DFT results

* B1 aluminum nitride, +1% biaxial strain in the (001) plane: PET-OMat-S (machine-learned potential) E_strain 2.107 meV atom⁻¹, average in-plane stress (tensile positive) 3.924 GPa
* zinc-blende CdTe (F-43m), -0.5% uniaxial strain along [111]: PET-MAD-S 1.6 (machine-learned potential) E_strain 0.157 meV atom⁻¹, uniaxial stress (tension positive) -0.253 GPa
* rhombohedral Cu2TeBr6 (R-3, #148), +2.4% uniaxial strain along [1-100], other dimensions held: optPBE-vdW E_strain 1.544 meV atom⁻¹, uniaxial stress (tension positive) 0.723 GPa
* In2Ti2O7 (C2/m), -3% biaxial strain in the (001) plane, other dimensions held: PBEsol E_strain 26.11 meV atom⁻¹, average in-plane stress (tensile positive) -10.79 GPa
* tetragonal TiRh2Ge2 (I4/mmm, #139), +1% biaxial strain in the (001) plane: PET-OMat-S (machine-learned potential) E_strain 1.945 meV atom⁻¹, average in-plane stress (tensile positive) 1.867 GPa
* orthorhombic HgP2 (Pna2_1, #33), +1.5% uniaxial strain along [001]: r²SCAN E_strain 1.073 meV atom⁻¹, uniaxial stress (tension positive) 1.004 GPa
* orthorhombic lanthanum tantalate, -3% biaxial strain in the (100) plane: r2SCAN+SOC E_strain 17.88 meV atom⁻¹, average in-plane stress (tensile positive) -7.225 GPa
* cubic aluminium vanadate (AlVO4) (F-43m, #216), -2% biaxial strain in the (001) plane: BLYP+U E_strain 4.037 meV atom⁻¹, average in-plane stress (tensile positive) -1.486 GPa
* stannite Cu2ZnGeSe4 (I-42m), -1.2% uniaxial strain along [100]: r²SCAN E_strain 0.496 meV atom⁻¹, uniaxial stress (tension positive) -0.607 GPa
* rhombohedral zinc selenide (ZnSe) (R3m, #160), -2% biaxial strain in the (0001) plane: r²SCAN E_strain 7.913 meV atom⁻¹, average in-plane stress (tensile positive) -2.860 GPa
* wurtzite beryllium oxide, +6.75% shear strain between [1-100] and [11-20]: PBEsol E_strain 15.22 meV atom⁻¹, shearing stress 10.46 GPa
* monoclinic Au4H4SeS3 (Cm, #8), -2.4% biaxial strain in the (100) plane: rVV10 E_strain 1.309 meV atom⁻¹, average in-plane stress (tensile positive) -0.448 GPa
* K4SiGeP4 (I222), +1% uniaxial strain along [001]: r²SCAN E_strain 0.357 meV atom⁻¹, uniaxial stress (tension positive) 0.409 GPa
* tetragonal GaAl2As3 (I-4m2, #119), +2.4% biaxial strain in the (110) plane, other dimensions held: r²SCAN E_strain 13.22 meV atom⁻¹, average in-plane stress (tensile positive) 3.709 GPa
* Hf2GaBi3 (P-4m2), -4.5% biaxial strain in the (001) plane, other dimensions held: PET-MAD-S 1.6 (machine-learned potential) E_strain 64.29 meV atom⁻¹, average in-plane stress (tensile positive) -10.96 GPa
* tetragonal ordered CdSe0.5Te0.5 (P-4m2, #115), -0.75% uniaxial strain along [001]: LDA E_strain 0.141 meV atom⁻¹, uniaxial stress (tension positive) -0.195 GPa
* rock-salt SnSe (Fm-3m), -1.5% uniaxial strain along [111]: Hartree-Fock+SOC E_strain 6.129 meV atom⁻¹, uniaxial stress (tension positive) -2.082 GPa
* orthorhombic chromium tetraboride (CrB4) (Immm, #71), +0.8% uniaxial strain along [100]: MACE-MPA-0 (machine-learned potential) E_strain 0.626 meV atom⁻¹, uniaxial stress (tension positive) 3.343 GPa
* Mg2Cd3SSe4 (R3m), +0.75% biaxial strain in the (0001) plane: PET-MAD-S 1.6 (machine-learned potential) E_strain 0.819 meV atom⁻¹, average in-plane stress (tensile positive) 0.642 GPa
* monoclinic Si6CSn2Ge3 (C2, #5), +1.6% biaxial strain in the (001) plane: BEEF-vdW E_strain 5.041 meV atom⁻¹, average in-plane stress (tensile positive) 2.366 GPa
* trigonal Sr3Ti2ZrO9 (P-3m1, #164), +2.4% biaxial strain in the (0001) plane: PBEsol E_strain 14.44 meV atom⁻¹, average in-plane stress (tensile positive) 7.535 GPa
* GaAlTeS (P3m1), -1.6% biaxial strain in the (0001) plane: LDA E_strain 4.431 meV atom⁻¹, average in-plane stress (tensile positive) -1.785 GPa
* NaLiRaSnSe4 (I-4), +3.6% uniaxial strain along [001]: r²SCAN E_strain 3.205 meV atom⁻¹, uniaxial stress (tension positive) 0.923 GPa
* tetragonal ordered ZnS0.25Se0.5Te0.25 (I-42m, #121), -3% uniaxial strain along [001]: r2SCAN+rVV10+SOC E_strain 3.086 meV atom⁻¹, uniaxial stress (tension positive) -1.379 GPa